Calculated properties

We ran r2SCAN+rVV10 with HSE06 band edges on a bilayer with W0.25Mo0.75Se2 on top of GeSe and found that its band offset CBM(Mo0.75W0.25Se2) − CBM(GeSe) is -0.557 eV.
We ran r2SCAN+rVV10 on LiSO3F (space group C2/m) and found that its ΔEf is -1.96 eV per atom.
When F-43m ZnS(110) on Fm-3m CaF2(110), fit 2 is calculated with r2SCAN+rVV10 with HSE06 band edges, the band offset VBM(ZnS) − VBM(CaF2) is 4.20 eV and the band offset CBM(ZnS) − CBM(CaF2) is -1.88 eV.
When La3BiO6 (space group Ia-3) is calculated with r²SCAN, the ρ is 6.62 g/cm³, the energy relative to the most stable decomposition products is 51 meV atom⁻¹ and the E_coh is 6.17 eV per atom.
When a bilayer with BiOI on top of InSe is calculated with r2SCAN+rVV10, the interlayer binding energy is 11.3 meV/Å^2, the interlayer distance d is 3.64 angstrom and the interfacial dipole shift is -0.110 eV.
When monolayer GaS on IrTe2 is calculated with r2SCAN+rVV10 with HSE06 band edges (remark: this method failed a lab check: a barrier's change between two contacts, against spectra), the electron injection barrier is 1.25 eV and the hole injection barrier is 2.02 eV.
We ran r2SCAN+rVV10 with HSE06 band edges on rhombohedral RbLaSe2 (10-14) on a TiO2 (100) [P42/mnm] substrate and found that its band offset VBM(RbLaSe2) − VBM(TiO2) is 2.12 eV and its band offset CBM(RbLaSe2) − CBM(TiO2) is 1.62 eV.
When the tetragonal VNi3 (001)/cubic NaF (100) interface is calculated with r2SCAN+rVV10 with HSE06 band edges (remark: this method failed a lab check: a barrier's change between two metals on one substrate), the electron injection barrier is 1.53 eV and the hole injection barrier is 7.31 eV.